Sc2In2YN5 in R3m by PET-OMat-S (machine-learned potential) -> bulk modulus K 169 GPa
magnesium cadmium telluride MgCdTe₂ in P3m1, trigonal by PET-OMAD-S (machine-learned potential) -> bulk modulus K 37 GPa
hafnium titanium niobium nitride HfTiNbN₃ in Cmmm, orthorhombic by MACE-MPA-0 (machine-learned potential) -> bulk modulus K 279 GPa
NaMgSb in P4/nmm by LDA -> bulk modulus K 31 GPa
lithium copper molybdenum sulfide Li₂Cu₂MoS₄ in I4̄2m, tetragonal by PET-OMat-S (machine-learned potential) -> bulk modulus K 48 GPa
SnSi₃C₄ in Amm2, orthorhombic by PET-OMat-S (machine-learned potential) -> bulk modulus K 178 GPa
Na₂Ag₂SeTe in P4mm, tetragonal by PET-MAD-S 1.6 (machine-learned potential) -> bulk modulus K 35 GPa
lithium lead oxide Li₂PbO₃ in Cmc2₁, orthorhombic by MACE-MPA-0 (machine-learned potential) -> bulk modulus K 60 GPa
Ti-Ta-Nb-Ir compound TiTaNbIr₉ in P4mm, tetragonal by MACE-MPA-0 (machine-learned potential) -> bulk modulus K 356 GPa
wurtzite InP in P63mc by MACE-MPA-0 (machine-learned potential) -> bulk modulus K 65 GPa; vs experiment: InP (zincblende, F-43m): bulk modulus 71.1 GPa (300 K, derived from measured elastic constants, ultrasonic wave velocity)
In₃GaAs₂P₂ in P4̄m2, tetragonal by PBE -> bulk modulus K 52 GPa
Zr₂S₃Se in P3̄m1, trigonal by MACE-MPA-0+D3(BJ) (machine-learned potential) -> bulk modulus K 41 GPa